F adsorbed on Pd(111), lowest-energy site at a coverage of 1.7 F/nm² by rev-vdW-DF2 → signed vertical distance of F above the clean slab's top atoms 1.53 Å, distance between F and the closest Pd atom 2.25 Å, net Bader charge of F -0.60 e
the transition state for diffusion of F into the Cu(110) surface, 1.8 F atoms/nm², between its most stable site on the surface and that 2.15 to 4.3 Å deep by rev-vdW-DF2 (remark: a whole plane shifted sideways, so it may depend on the slab's size; the saddle leads to a state with a displaced host atom) → signed vertical distance of F above the clean slab's top atoms -2.75 Å, distance between F and the closest Cu atom 2.11 Å, net Bader charge of F -0.75 e
F absorbed interstitially beneath the Si-terminated (101̄1) surface of hexagonal MoSi₂, 1.4 × 10¹⁴ F atoms/cm², most stable position in the 2.15–4.3 Å depth range by rev-vdW-DF2 (remark: metastable, as a structure with a displaced host atom lies lower) → signed vertical distance of F above the clean slab's top atoms -3.38 Å, distance between F and the closest Si atom 1.80 Å, distance between F and the closest Mo atom 2.08 Å, net Bader charge of F -0.98 e
the transition state for diffusion of F into the Rh(100) surface, the most weakly bound atom of an adsorbed layer of 10.4 F atoms/nm² (6 per cell), with the others left on the surface, between its most stable site up to 2.15 Å deep and that 2.15 to 4.3 Å deep by rev-vdW-DF2 (remark: the saddle leads to a state with a displaced host atom; the saddle leads to a state with another adatom moved) → signed vertical distance of F above the clean slab's top atoms -0.78 Å, distance between F and the closest Rh atom 2.01 Å, distance between F and its nearest F neighbour in the adsorbed layer 3.78 Å, net Bader charge of F -0.63 e